1. β-HfNI(0001) surface: band alignment in G0W0 (on r²SCAN's bands) ionization energy (G0W0) 6.31 eV, depth of the G0W0 conduction band minimum below the vacuum level at the most stable surface 3.95 eV
2. WSe2, doped with 10^19.3 cm⁻³ Ta, grown at 1000 °C with anion share 0.5: VASP (PBEsol with hybrid band edges) log10 hole carrier concentration (cm-3) 18.30, acceptor depth 0.158 eV, log₁₀ of the solubility C_sol in cm⁻³ 20.76, chemical potential excess over saturation -0.844 eV